Calculated properties

With r2SCAN meta-GGA, we obtain for K2HfCl2I4 (C2/m) (-1.2% uniaxial strain along [001]) (remark: without LO-TO splitting) a highest optical phonon frequency at Γ of 294 1/cm. With HSE06 hybrid DFT, we obtain for orthorhombic Sn₈AgCu (C222) a ΔEf of 0.10 eV/atom. Calculations on eta-Sn₄Au (Ccce) (+0.8% uniaxial strain along [001]) with rMS-RPBEl yield a density of states within about 0.2 eV of the Fermi energy of 0.433 states/eV per atom. With HSE06 hybrid DFT, we obtain for tetragonal AuPtNb₂ (P4/mmm) a GH of 101.5 GPa, a VRH-averaged elastic modulus E of 264.5 GPa, a single-crystal elastic constant C11 of 291.4 GPa, a single-crystal elastic constant C12 of 199.4 GPa, a single-crystal elastic constant C13 of 166.9 GPa and a single-crystal elastic constant C33 of 365.1 GPa. Calculations on InZr6Al (P4/mmm) with GGA-PBEsol yield a single-crystal elastic constant C33 of 151.8 GPa, a single-crystal elastic constant C44 of 77.27 GPa, a Poisson's ratio νH in the Hill approximation of 0.275, a longitudinal wave speed cL in a polycrystal of 5.128 km/s, a vt (polycrystal) of 2.856 km/s and a Debye temperature (elastic) of 344.0 K. Calculations on orthorhombic SnZrO₄ (Cmmm) (at 8 GPa) with r2SCAN meta-GGA yield a lowest zone-centre optic mode frequency (negative when imaginary) of 84.75 1/cm. Calculations on Be4Mg3Se2Te5 (R3m) with r2SCAN meta-GGA yield a theoretical smallest direct gap of 2.170 eV. With SCAN+rVV10, we obtain for MoNi2Al (P4/mmm) a ΔEf of -0.35 eV/atom. Calculations on tetragonal AgPtSc (I4mm) with PET-OMat-S (machine-learned potential) yield a ΔEf of -0.74 eV/atom. With r2SCAN meta-GGA, we obtain for monoclinic In₂S₂Te (Cc) a ΔEf of -0.62 eV/atom. With GGA-PBEsol, we obtain for tetragonal NiRu₂Y₃ (P4/mmm) (+1% biaxial strain in the (110) plane) a density of states within about 0.2 eV of the Fermi energy of 0.441 states/eV per atom, an E_strained − E_unstrained of 2.064 meV per atom and a half-trace of the in-plane stress tensor (compression negative) of 1.691 GPa. With HSE06 hybrid DFT, we obtain for hexagonal Ga₃Zn₂Ca (P6/mmm) (remark: without LO-TO splitting) a highest optical phonon frequency at Γ of 218 1/cm.